Ba3As14 [P2_1/c], O_As, Wyck. 4e, frac. coords [0.39, 0.56, 0.82] by r2SCAN+rVV10 with HSE06 band edges → number of unpaired spins in charge state +1 0.00, number of unpaired spins in charge state 0 1, number of unpaired spins in charge state -1 0.00
CuYBaTe3 [Cmcm], H_i by r2SCAN+rVV10 with HSE06 band edges → number of unpaired spins in charge state +1 0.00, number of unpaired spins in charge state 0 1, number of unpaired spins in charge state -1 0.00
silver metaborate (AgBO2) [Cc], Si_B by r2SCAN with HSE06 band edges → number of unpaired spins in charge state +1 0.00, number of unpaired spins in charge state 0 1, number of unpaired spins in charge state -1 0.00
yttrium orthovanadate (YVO4) [Cmcm], Cl_O, crystallographic site 8f, atomic coordinates (0, 0.26, 0.06) by r2SCAN with HSE06 band edges (remark: further charges may be stable) → number of unpaired spins in charge state +1 0.00, number of unpaired spins in charge state 0 1
ordered Mg0.25Cd0.75O [P-43m], Li_Cd by r2SCAN with HSE06 band edges → number of unpaired spins in charge state +1 0.00, number of unpaired spins in charge state 0 1, number of unpaired spins in charge state -1 0.00
VSr2N3 [C2/c], Si_N, crystallographic site 8f, atomic coordinates (0.22, 0.34, 0.37) by r2SCAN with HSE06 band edges → number of unpaired spins in charge state +3 0.00, number of unpaired spins in charge state +2 1, number of unpaired spins in charge state +1 0.00, number of unpaired spins in charge state -1 0.00
HfCu2Te2S [C2/m], Cu_Hf by r2SCAN with HSE06 band edges (remark: further charges may be stable) → number of unpaired spins in charge state -1 0.00, number of unpaired spins in charge state -2 1
anorthite (CAS2) [P-1], Si_Al, Wyckoff 2i, at 0.38 0.43 0.81 in direct coordinates by r2SCAN with HSE06 band edges → number of unpaired spins in charge state +1 0.00, number of unpaired spins in charge state 0 1, number of unpaired spins in charge state -1 0.00
Bi4Ge3O12 [I-43d], Pb on Bi's site by r2SCAN with HSE06 band edges → number of unpaired spins in charge state +1 0.00, number of unpaired spins in charge state 0 1, number of unpaired spins in charge state -1 0.00
MgCdO2 [R3m], Mg vacancy by r2SCAN with HSE06 band edges → number of unpaired spins in charge state +2 2, number of unpaired spins in charge state +1 1, number of unpaired spins in charge state 0 0.00, number of unpaired spins in charge state -1 1, number of unpaired spins in charge state -2 0.00
monoclinic calcium gallate, Mg_Ga, Wyck. 4e, frac. coords [0.24, 0.06, 0.37] by r2SCAN with HSE06 band edges → number of unpaired spins in charge state +2 1, number of unpaired spins in charge state +1 0.00, number of unpaired spins in charge state 0 1, number of unpaired spins in charge state -1 0.00
forsterite (Mg2SiO4) [Pnma], interstitial O by r2SCAN with HSE06 band edges (remark: further charges may be stable) → number of unpaired spins in charge state +1 1, number of unpaired spins in charge state 0 0.00, number of unpaired spins in charge state -2 0.00
β-platinum(IV) oxide [Pnnm], F_O by r2SCAN with HSE06 band edges (remark: further charges may be stable) → number of unpaired spins in charge state +1 0.00, number of unpaired spins in charge state 0 1
MgBi2O4 [C2/m], Mg_Bi by r2SCAN with HSE06 band edges → number of unpaired spins in charge state +1 0.00, number of unpaired spins in charge state 0 1, number of unpaired spins in charge state -1 0.00
indium gallium zinc oxide (ZnInGaO4) [R3m], Ir_In by r2SCAN with HSE06 band edges → number of unpaired spins in charge state +3 3, number of unpaired spins in charge state +2 2, number of unpaired spins in charge state +1 1, number of unpaired spins in charge state 0 0.00
Sc2Ni2O7 [Fd-3m], F_O, crystallographic site 48f, atomic coordinates (0.34, 0.12, 0.12) by r2SCAN with HSE06 band edges (remark: further charges may be stable) → number of unpaired spins in charge state +1 0.00, number of unpaired spins in charge state 0 1